At the DFT (PBEsol) level, the (101) facet of RuAl2 (I4/mmm, No. 139) (11.7 Å thick) (remark: doubtful) shows a work function φ of 4.34 eV.